DFT results

* β-Ta (210) surface (P42/mnm): DFT (r2SCAN) surface energy 2.9 J/m²; vs experiment: Ta (bcc, Im-3m): mean surface energy 2.8 J/m²
* TbCoC (P42/mmc), (001) surface: DFT (r2SCAN) surface energy 1.9 J/m²
* Ca3Au2Bi2 intermetallic (Cmmm), (131) face: r2SCAN+rVV10 surface energy 0.8 J/m²
* BaMg11 (I41/amd), (321) surface: DFT (r2SCAN) surface energy 0.8 J/m²
* titanium tin antimonide Ti12SnSb3 (Pmmm), (102) face: DFT (r2SCAN) surface energy 1.7 J/m²
* tantalum rhenium silicide TaReSi (Pnma), (111) face: r2SCAN+rVV10 surface energy 2.7 J/m²
* Cu2Sb-type MnAlGe (111) surface: DFT (r2SCAN) surface energy 1.2 J/m²
* cobalt nickel germanide Co2NiGe2 (Pmma), (201) face, ISPIN = 1: DFT-PBEsol surface energy 2.1 J/m²
* La4ZnTe3 (Cmmm), (010) surface: r2SCAN+rVV10 surface energy 0.7 J/m²
* In31MoTe16S32 (Cm), (110) surface: r2SCAN+rVV10 (remark: may be polar) surface energy 0.5 J/m²
* Hf3Nb2Ga3 intermetallic (P63/mcm), (10-10) face: DFT (r2SCAN) surface energy 2.1 J/m²
* potassium gold germanide K4Au7Ge2 (R-3m), (0001) face: DFT (r2SCAN) surface energy 0.3 J/m²